{"formula": "SnZrGe2O7", "sg": "C2", "xc": "r2SCAN", "remark": "doubtful", "electron effective mass [m_e]": 1.19}
{"formula": "orthorhombic BiCdSbSr2", "sg": "Cmc21", "xc": "HSE06", "formation energy [eV/atom]": -0.91}
{"formula": "cubic HfPbPd", "sg": "F-43m", "xc": "PET-OMat-S (machine-learned potential)", "lowest optical phonon at the zone centre (negative if imaginary) [cm⁻¹]": 120.2, "mean lattice thermal conductivity at 300 K [W/(m K)]": 7.933, "mean lattice thermal conductivity at 300 K with a single isotope of each element [W/(m K)]": 7.983}
{"formula": "trigonal Cl6GeRbSc", "sg": "P312", "xc": "HSE06", "volume [Å³/atom]": 32.1}
{"formula": "orthorhombic Ba4HfO8Sn", "sg": "Cmmm", "xc": "LDA", "hole mass (harmonic mean over directions) [m_e]": 1.877}
{"formula": "hexagonal fluorine", "sg": "P63/m", "case": "external pressure of 1 GPa", "xc": "GW (G0W0 from PBEsol)", "calculated band gap [eV]": 10.66}
{"formula": "epsilon-titanium monoxide", "case": "+3% biaxial strain parallel to (0001)", "xc": "PBEsol", "density of states within about 0.2 eV of the Fermi level [states/eV per atom]": 0.148, "energy relative to the unstrained cell [meV/atom]": 25.19, "mean in-plane stress, positive in tension [GPa]": 13.02}
{"formula": "ZrS", "sg": "P4/nmm", "case": "-1.6% biaxial strain in the (110) plane", "measured": "unstrained ZrS (NaCl type, Fm-3m): band gap 0 eV (a metal, no gap)", "xc": "r2SCAN", "calculated band gap [eV]": 0.00}
{"formula": "hexagonal AlAuNb", "sg": "P63/mmc", "xc": "LDA", "lowest optical phonon at the zone centre (negative if imaginary) [cm⁻¹]": 73.91}
{"formula": "rhombohedral AgCu3Ni", "sg": "R3m", "xc": "PBEsol", "volume [Å³/atom]": 12.3}
{"formula": "CaNa2S2", "sg": "P-3m1", "xc": "rev-vdW-DF2", "volume [Å³/atom]": 22.7}
{"formula": "Si5CGe4", "sg": "I-4m2", "case": "at 6 GPa", "xc": "rMS-RPBEl", "density of states within about 0.2 eV of the Fermi level [states/eV per atom]": 0.041}
{"formula": "trigonal Ga7InS2Se6", "sg": "P3m1", "xc": "r2SCAN+D3(BJ)", "volume [Å³/atom]": 24.3}
{"formula": "BaAl2Se4", "sg": "Cccm", "xc": "r2SCAN", "remark": "without LO-TO splitting", "highest zone-center phonon [cm-1]": 435}
{"formula": "monoclinic HgSSnTe", "sg": "C2/m", "xc": "LDA", "density of states within about 0.2 eV of the Fermi level [states/eV per atom]": 0.234}
{"formula": "CaYPt2", "sg": "Amm2", "xc": "LDA", "calculated band gap [eV]": 0.00}
{"formula": "SrCuGe2Si", "sg": "I4mm", "xc": "SevenNet-0 (machine-learned potential)", "lowest optical phonon at the zone centre (negative if imaginary) [cm⁻¹]": 72.36}
{"formula": "trigonal LiSe2Zr", "sg": "P-3m1", "case": "-1.5% [0001] uniaxial strain", "xc": "PBEsol", "volume [Å³/atom]": 19.2}
{"formula": "cubic AgAlCl6Cs2", "sg": "Fm-3m", "case": "in the Cs2KAlCl6 lattice", "xc": "PBEsol+D3(BJ)", "mean electronic relative permittivity": 3.222, "long-wavelength refractive index (mean over directions)": 1.795, "birefringence (extraordinary less ordinary index)": 0.000}
{"formula": "triclinic Hf4Mg3Zr2", "sg": "P-1", "case": "external pressure of 4 GPa", "xc": "r2SCAN", "longest distance from Mg to its first shell of neighbours [Å]": 3.184, "change in volume [%]": -4.573}
{"formula": "tetragonal Ga2LaTi2", "sg": "I4/mmm", "xc": "PBEsol", "formation energy [eV/atom]": -0.38}
{"formula": "RbNaMg2P2", "sg": "P4mm", "xc": "HSE06", "calculated smallest direct gap [eV]": 1.983}
{"formula": "PtAg3", "sg": "Pm-3m", "case": "at 4 GPa", "xc": "vdW-DF2", "volume [Å³/atom]": 18.5}
{"formula": "tetragonal AlNSr", "sg": "P4/nmm", "xc": "r2SCAN", "density [g/cm³]": 3.804, "mean distance to the nearest neighbour [Å]": 2.078, "lattice constant a [Å]": 3.781, "lattice constant c [Å]": 7.855, "mean distance from the Al site to its first shell of neighbours [Å]": 1.796}
{"formula": "tetragonal AuLiO2Te2Y2", "sg": "P-4m2", "case": "+1.6% [100] uniaxial strain", "xc": "HISS", "volume [Å³/atom]": 19.8}
{"formula": "rhombohedral Cd3Hg2Se2Te3", "sg": "R3m", "xc": "MACE-MPA-0+D3(BJ) (machine-learned potential)", "formation energy [eV/atom]": -0.32}
{"formula": "Ga5As3Sb2", "sg": "I-4m2", "measured": "GaAs0.6Sb0.4 (alloy, F-43m): band gap 0.95 eV (298 K, E0 transition; flash-evaporated films and bulk samples, optical measurement)", "xc": "PBEsol", "calculated band gap [eV]": 0.00}
{"formula": "tetragonal Ca2H5Ir", "sg": "I4mm", "xc": "MACE-MPA-0 (machine-learned potential)", "volume [Å³/atom]": 11.8}
{"formula": "trigonal AlN3ScY", "sg": "P-3m1", "xc": "PBEsol", "lowest optical phonon at the zone centre (negative if imaginary) [cm⁻¹]": 83.23, "mean lattice thermal conductivity at 300 K [W/(m K)]": 7.319, "lattice thermal conductivity across the c axis at 300 K [W/(m K)]": 7.702, "lattice thermal conductivity along the c axis at 300 K [W/(m K)]": 6.553, "mean lattice thermal conductivity at 300 K with a single isotope of each element [W/(m K)]": 7.320}
{"formula": "BaPt3", "sg": "R-3m", "case": "-1.5% uniaxial strain along [11-20]", "xc": "MACE-MPA-0 (machine-learned potential)", "remark": "without LO-TO splitting", "highest zone-center phonon [cm-1]": 172}
{"formula": "zinc-blende BeSe", "sg": "F-43m", "case": "-2.4% biaxial strain in the (111) plane", "measured": "unstrained BeSe (adamantine, F-43m): band gap 4.3 eV (300 K)", "xc": "evGW0@r2SCAN", "calculated band gap [eV]": 3.89}
{"formula": "tetragonal Pd2TaZn", "sg": "P4/mmm", "xc": "MACE-MPA-0 (machine-learned potential)", "bulk modulus [GPa]": 165}